Computed values

| formula | symmetry | case | method | remark | result |
|---|---|---|---|---|---|
| the aqueous cleavage of the Si-O bond of Si(OH)F2-OSiH3 (a cluster model of SiO2) by F⁻ | - | 4 further explicit waters, etchant at 1 mol/L, associative path | ωB97M-V/C-PCM//B3LYP-D4 | this method missed its lab check | Gibbs free energy of activation ΔG‡ at 25 °C for the greatest climb from the reactants or any previously reached minimum 63.4 kJ mol⁻¹; log10 of the per-bond transition state theory rate in s⁻¹ at 25 °C in 1 M etchant 1.7 |
| bilayer of HfSSe (S-Hf-Se from the bottom) midway between AbC AcB and AbC BaC stacking | - | sites lettered from the bottom, anions in capitals | r2SCAN+rVV10 | not checked against measurements | energy measured from that of the AbC AcB stacking sequence 10.87 meV per unit cell; interlayer gap Δz between the interfacial atomic planes 3.240 angstrom; electrostatic potential of the top vacuum region relative to the bottom one -95.9 mV |
| second transition state in the aqueous oxidation of the Si-Si bond of SiF3-Si(GeH3)3 (a cluster model of SiGe) by peracetic acid | - | 3 further explicit waters, etchant at 1 mol/L, multistep oxidation; at this point: Si-O forms, Si-Si breaks, O-O breaks and H transfer | ωB97M-V/SMD//B3LYP-D4 | - | Wiberg index of the scissile Si–Si bond to the leaving group 0.69; intrinsic atomic orbital partial charge on the central silicon atom 1.75 e; IAO charge on the leaving Si -0.08 e |
| bare a-Al₂O₃ surface | - | surface O atom (bonded to 2 Al, and to Zn of the adsorbate; 0.1 Å above the adsorbate-free surface's top heavy atom; one of 2 alike) beside reacted ZnEt2 (split into C2H5Zn (on O) and C2H5 (on Al)), coverage 0.90 per nm² | r2SCAN ΔSCF on r2SCAN+rVV10 geometries | its lab check passed, but had no case like this; one small patch, and a learned potential made the glass; other products may be lower | O 1s core-level binding energy (CLBE, from the surface's pre-adsorption vacuum level, aligned to one measured peak) 536.35 eV; O 1s binding energy shift relative to the substrate peak -0.52 eV; O 1s BE shift from the substrate line (initial-state part only) -0.28 eV; final-state relaxation term in BE(O 1s) − BE(substrate O 1s) -0.24 eV |
| bcc Mo(110) / one sheet of h-BN / bcc Mo(110) junction | - | listed from the bottom up, matched at 7:9:7 surface cells, strained by up to 1.3%, each crystal's close-packed rows turned from the last one's by 6° then 6°, taking the sheet's zigzag rows | r2SCAN+rVV10 | the same calculation in r2SCAN missed its lab check; an idealized interface; a layer is distorted or partly rebuilt | work of adhesion (between the lower Mo and the h-BN) 1.35 J/m² |
| α-cristobalite SiO2(101) with 4.9 single silanols per nm² | - | band of the O-H stretch of OH bonded to Hf and Si (one mode per cell) at the reacting site after the step Hf-O-H* + Ti(OMe)4 → Hf-O-Ti(OMe)3* + MeOH (earlier: HfCl4 binds at O-H and loses Cl as HCl, then H2O replaces the grafted group's Cl with OH, releasing HCl (three times)), 1.6 nm² cell | rev-vdW-DF2 | such values missed their lab check in r2SCAN+rVV10; the product may have lower forms | band position (harmonic approximation) 3581 1/cm |
| bare β-Ga2O3(010) | - | surface Ga atom (bonded to H and 3 O; 0.1 Å above the adsorbate-free surface's top heavy atom) beside reacted Si2H6 (split into H5Si2 (on O) and H (on Ga)), coverage 0.73 per nm² | r2SCAN ΔSCF on r2SCAN+rVV10 geometries | its lab check passed, but had no case like this; the surface is metastable, as it has a lower form; other products may be lower | Ga 2p3/2 binding energy shift relative to the substrate peak 0.15 eV; Ga 2p3/2 BE shift from the substrate line (initial-state part only) 0.24 eV; final-state relaxation term in BE(Ga 2p3/2) − BE(substrate Ga 2p3/2) -0.09 eV |
| Ta4N5 | I4/m | Mn migration by the interstitial mechanism | optB86b-vdW on r2SCAN geometries | not checked against measurements | activation energy for migration in three dimensions 4.57 eV; solution energy at the highest saddle point, relative to bulk Mn 6.19 eV |
| S grain-boundary diffusion in the (101̄1)[12̄10] symmetric tilt GB of HCP Ru | - | - | r²SCAN | this method missed its lab check | activation energy for diffusion along [12̄10] (including any defect formation energy) 2.19 eV; activation energy for diffusion along [101̄2̄] (including any defect formation energy) 3.77 eV; change in diffusion activation energy from bulk to boundary (direction of lowest activation energy) -0.80 eV; Qgb − Qv + E_seg (minimum over directions, E_seg < 0 for segregation) -1.86 eV |
| zinc-blende CdTe | F-43m | P on Cd's site | DD-RSH-CAM | - | nearest-neighbor P-Te distance (charge state +1) 2.59 angstrom; off-center displacement of P (charge state +1) 0.13 angstrom; nearest-neighbor P-Te distance (charge state 0) 2.62 angstrom; off-center displacement of P (charge state 0) 0.74 angstrom; nearest-neighbor P-Te distance (charge state -1) 2.59 angstrom; off-center displacement of P (charge state -1) 1.10 angstrom |
| GaN(101̄0) with one OH adsorbed at each top-layer Ga site and one H at each top-layer N site | - | C atom (in C8H25HfN4; bonded to 3 H and N; one of 8 alike) of reacted Hf(NMe2)4 (split into C6H18HfN3 (on O) and C2H7N (with H from the slab, with no bond to the surface)), coverage 1.01 per nm² | r2SCAN on r2SCAN+rVV10 geometries | other products may be lower | net Bader charge of the carbon atom in the ground state 0.38 e; Bader charge on core-ionised C, counting the hole's positive charge -0.74 e; number of electrons gained by the adsorbate on core-hole formation from Bader analysis, which overestimates the charge transfer 0.13; spread of initial-state C 1s binding-energy shifts over like sites (maximum minus minimum) 0.88 eV |
| the reaction NiCl2* → NiCl* + Cl* on Si-terminated NiSi2(111) precovered with 8.7 Cl per nm² | - | 1.15 nm² cell | rev-vdW-DF2 | the saddle has no imaginary mode on a rigid slab; the surface itself rearranges | Ni-Cl separation at the saddle point for the dissociating bond 2.65 angstrom; q_ads(TS), net Bader charge -0.99 e; ZPE(TS) − ZPE(reactant state) -0.02 eV |